Task: estimate the r²SCAN, from the optical spectrum result for CaPtSi in P2<sub>1</sub>3.
Answer: free-carrier plasma frequency ω<sub>p</sub> 2.87 eV

Task: estimate the a learned potential, quasi-harmonic to first order, on a structure that the potential relaxed and DFT didn't result for CaLaTc4Si4 in P4/mmm, tetragonal.
Answer: thermal expansion coefficient along the c axis at room temperature from a machine-learned potential 16.7 ppm/K